First-principles data

compound & case & method & remark & result \\
\hline
180° ferroelectric domain wall parallel to (100) in the polar orthorhombic (Pca2_1) phase of HfO$_{2}$ & with the tetragonal pattern reversed and the polar layers in register, at +2% biaxial strain across the polar axis & LDA on r2SCAN+rVV10 geometries & not checked against measurements & DW energy 316.9 mJ/m²; barrier per unit wall area for the whole wall to advance one step, oxygen through the cation plane 22.0 mJ/m² \\
the 180° domain wall on (010) in polar orthorhombic (Pca21) ZrO2 & with the tetragonal pattern reversed and the polar layers shifted by half a cell, at +1% biaxial strain across the polar axis & DFT (PBEsol) & not checked against measurements; the cell's two walls differ & DW energy 289.1 mJ/m²; rigid-wall hopping barrier for one step, O staying in its cation tetrahedron 364.9 mJ/m² \\